Compound, Symmetry, Case, Theory, Remark, Result
trigonal Ba₃P₂O₂Se₆, "P3̄m1, trigonal", -1.5% biaxial strain in the (0001) plane, PBEsol, -, "energy relative to the unstrained cell 2.124 meV/atom; mean in-plane stress, positive in tension -0.884 GPa"
rhombohedral Zn₂Si, "R3̄m, rhombohedral", -, PBEsol, -, volume 15.8 Å³/atom
CaCu2In, Fm-3m, -, r2SCAN-L, -, density of states within about 0.2 eV of the Fermi level 0.461 states/eV per atom; mean Fermi velocity 7.446 10⁵ m/s
tetragonal NaAgGa₂Te₄, "I4̄, tetragonal", -, PBEsol, -, transverse speed of sound in a polycrystal 1.258 km/s; elastic Debye temperature 133.9 K
tetragonal HfTiSb, "P4/nmm, tetragonal", -, r2SCAN+D3(BJ)-ATM, -, density of states within about 0.2 eV of the Fermi level 0.573 states/eV per atom
rhombohedral CdGaSbTe, "R3m, rhombohedral", +0.75% biaxial strain in the (0001) plane, PBEsol, -, calculated band gap 0.00 eV
KCdSbCl6, P312, -, LAK, -, calculated band gap 3.89 eV
orthorhombic Al₅As₃Se₃, "Pmm2, orthorhombic", -, PET-MAD-S 1.6 (machine-learned potential), without LO-TO splitting, highest zone-center phonon 419 cm-1
Cd5BeS4Se2, Pmm2, -, SevenNet-0 (machine-learned potential), without LO-TO splitting, highest zone-center phonon 512 cm-1
triclinic Sr₂WCO₆, "P1̄, triclinic", -, HISS, -, lowest optical phonon at the zone centre (negative if imaginary) -708.8 cm⁻¹
Ti3S, Cmcm, -, MACE-MPA-0 (machine-learned potential), -, lowest optical phonon at the zone centre (negative if imaginary) 125.7 cm⁻¹
monoclinic Ba₃Cu₂AgO₆, "C2/m, monoclinic", -, AM05, -, density of states within about 0.4 eV of the Fermi level 0.332 states/eV per atom
V2MoAu, P4/mmm, -, PBEsol, -, "resistivity times mean free path, ρλ (mean over directions) 7.802 10⁻¹⁶ Ω m²; resistivity times mean free path, ρλ (in the basal plane) 7.922 10⁻¹⁶ Ω m²; Poisson's ratio (Hill average) 0.350; longitudinal speed of sound in a polycrystal 5.242 km/s; transverse speed of sound in a polycrystal 2.520 km/s; elastic Debye temperature 345.6 K"
rhombohedral Ba₂AgO₂I, "R3̄m, rhombohedral", -, PBEsol, -, lowest optical phonon at the zone centre (negative if imaginary) 41.38 cm⁻¹; mean electronic relative permittivity 4.224; mean lattice thermal conductivity at 300 K 3.230 W/(m K); lattice thermal conductivity across the c axis at 300 K 3.289 W/(m K); lattice thermal conductivity along the c axis at 300 K 3.114 W/(m K); mean lattice thermal conductivity at 300 K with a single isotope of each element 3.240 W/(m K)
tetragonal MnPd₂Pt, "P4/mmm, tetragonal", -, LDA, -, volume 13.9 Å³/atom
tetragonal SrCu₂, "I4₁/amd, tetragonal", -, HSE06, -, lowest optical phonon at the zone centre (negative if imaginary) 81.72 cm⁻¹
monoclinic ordered Cs₂SiAs₁.₅P₀.₅, "Cm, monoclinic", -, PBEsol, -, electron effective mass 0.56 m_e
monoclinic Bi₃ScS₃Te₃, "Pm, monoclinic", -, MS-B86bl, doubtful: it includes the strain energy of another functional's geometry, formation energy -0.58 eV/atom
NaInSe2, C2, on the lattice of NaInS2, DD-r2SCANH, -, calculated band gap 2.69 eV
tetragonal RuCu₈, "I4/mmm, tetragonal", at 3 GPa, HSE06, -, calculated band gap 0.00 eV
tetragonal ZrIrNiSi₂, "I4̄m2, tetragonal", -, HSE06, -, calculated band gap 0.00 eV
rocksaline MgMoN₂, -, "+2% uniaxial strain along [0001], other dimensions held", HSE06, -, calculated band gap 1.43 eV
trigonal ordered Hg₀.₅Zn₀.₅Se, "P3m1, trigonal", -, PBEsol, -, volume 25.5 Å³/atom
monoclinic Cd₂BN₂Cl, "C2/c, monoclinic", -, PBEsol0, -, calculated smallest direct gap 4.006 eV; shear modulus (Hill average) 18.14 GPa; Young's modulus (Hill average) 49.97 GPa; Poisson's ratio (Hill average) 0.377; longitudinal speed of sound in a polycrystal 4.361 km/s; transverse speed of sound in a polycrystal 1.936 km/s